F12HIr2Na5 (P-1) by r2SCAN => magnetic moment 0.0 μB/atom
LaOs2Ge2 (lanthanum osmium germanide) (I4/mmm) by r²SCAN+rVV10 => magnetic moment 0.0 μB/atom
B2 HoMg by r2SCAN (remark: 4f moments left out) => magnetic moment 0.0 μB/atom
Na2Ag2Sn (R-3m) by PBEsol => magnetic moment 0.0 μB/atom